Simulation summary

Crystal; Space group; Case; Theory; Remark; Result; lab value
orthorhombic BiP3Se2Te4; Imm2; -; DFT-PBEsol; -; density of states within about 0.2 eV of the Fermi level 0.535 states/eV per atom; -
BeAl; P-6m2; -; DFT-PBEsol; -; "density of states within about 0.2 eV of the Fermi level 0.388 states/eV per atom; mean Fermi velocity 11.48 10⁵ m/s"; -
tetragonal W-Pt compound WPt; P4/mmm; -; DFT (LDA); -; "density of states within about 0.2 eV of the Fermi level 0.723 states/eV per atom; mean Fermi velocity 4.773 10⁵ m/s"; -
HfWV2Si4; Pm; -; revTPSS; -; density of states within about 0.2 eV of the Fermi level 0.735 states/eV per atom; -
tetragonal SrZr3O6 (strontium zirconium oxide); P4/mmm; -; DFT (r2SCAN); -; density of states within about 0.2 eV of the Fermi level 0.531 states/eV per atom; -
L12 Pt3Fe; -; -; DFT (r2SCAN); not the ground state; "density of states within about 0.2 eV of the Fermi level 0.740 states/eV per atom; mean Fermi velocity 4.266 10⁵ m/s; spin polarisation near the Fermi level -23.72 %; largest spin moment on one atom 3.512 μB"; ordered moment = 3.3 μB (for Fe)
trigonal WMoN2 (tungsten molybdenum nitride); P3m1; -3% biaxial strain in the (0001) plane, other dimensions held; RPBE; -; density of states within about 0.2 eV of the Fermi level 0.334 states/eV per atom; -
tetragonal SnCdSe2 (tin cadmium selenide); P4/mmm; +2.4% uniaxial strain along [001]; DFT-PBEsol; doubtful: the differences between the cells may be largely numerical noise or rounding; density of states within about 0.2 eV of the Fermi level 0.213 states/eV per atom; -
tetragonal GaCuF2Cl2; P4mm; -; PBE+D3(BJ); doubtful; density of states within about 0.2 eV of the Fermi level 0.318 states/eV per atom; -
hexagonal Eu-Ag-Bi compound EuAgBi; P63/mmc; +3% biaxial strain in the (0001) plane; DFT-PBEsol; doubtful; "density of states within about 0.2 eV of the Fermi level 0.852 states/eV per atom; spin polarisation near the Fermi level 83.20 %"; -
tetragonal aluminum antimonide; P4/mmm; on the lattice of SnSb; DFT-PBE; -; density of states within about 0.2 eV of the Fermi level 0.514 states/eV per atom; -
monoclinic BaNaP6 (barium sodium phosphide); Cm; -; DFT-PBE; -; density of states within about 0.2 eV of the Fermi level 0.188 states/eV per atom; -
tetragonal Y-Sc-Pb compound YScPb; I4/mmm; -; DFT (LDA); -; density of states within about 0.2 eV of the Fermi level 1.321 states/eV per atom; -
tetragonal Ta4VC5 (tantalum vanadium carbide); I4/mmm; +3% uniaxial strain along [100]; DFT-PBE; -; "density of states within about 0.2 eV of the Fermi level 0.427 states/eV per atom; energy relative to the unstrained cell 14.40 meV/atom; uniaxial stress, positive in tension 13.94 GPa"; -
monoclinic MoNbCN; C2; -3% biaxial strain in the (001) plane; DFT-PBE; -; density of states within about 0.2 eV of the Fermi level 0.170 states/eV per atom; -
tetragonal Mn-Co-Ni compound MnCoNi6; P4/mmm; +1.6% biaxial strain in the (001) plane; DFT-PBE; -; "density of states within about 0.2 eV of the Fermi level 1.162 states/eV per atom; spin polarisation near the Fermi level -62.47 %; largest spin moment on one atom 3.206 μB"; -
AgNi2Al3; P2/m; -; DFT-PBEsol; -; density of states within about 0.2 eV of the Fermi level 0.308 states/eV per atom; -
orthorhombic NbZrTi2Si4 (niobium zirconium titanium silicide); Pmmm; +2.4% uniaxial strain along [001]; DFT-PBEsol; -; "density of states within about 0.2 eV of the Fermi level 0.513 states/eV per atom; energy relative to the unstrained cell 3.724 meV/atom; uniaxial stress, positive in tension 3.446 GPa"; -
rhombohedral Ag-Cu-Co-Sn compound Ag3Cu2CoSn2; R3m; -; DFT-PBE; -; "density of states within about 0.2 eV of the Fermi level 0.534 states/eV per atom; spin polarisation near the Fermi level -47.23 %; largest spin moment on one atom 1.387 μB"; -
Li2AgNbO4; P-6m2; at 8 GPa; rSCAN; -; density of states within about 0.2 eV of the Fermi level 0.174 states/eV per atom; -
hexagonal Mn-Ir compound MnIr3; P63/mmc; -; DFT (r2SCAN); not the ground state; "density of states within about 0.2 eV of the Fermi level 1.027 states/eV per atom; spin polarisation near the Fermi level 54.01 %; largest spin moment on one atom 3.032 μB"; -
cubic Ni3ZnN (nickel zinc nitride); Pm-3m; on the lattice of Mn3ZnN; BLYP; -; "density of states within about 0.2 eV of the Fermi level 0.834 states/eV per atom; largest spin moment on one atom 0.000 μB"; -
monoclinic NiNbGe2Si2; C2; -; DFT (LDA); -; density of states within about 0.2 eV of the Fermi level 0.594 states/eV per atom; -
Ni4GeSi3; R3; +2.4% biaxial strain in the (0001) plane; DFT (r2SCAN); -; "density of states within about 0.2 eV of the Fermi level 0.331 states/eV per atom; energy relative to the unstrained cell 10.22 meV/atom; mean in-plane stress, positive in tension 5.558 GPa"; -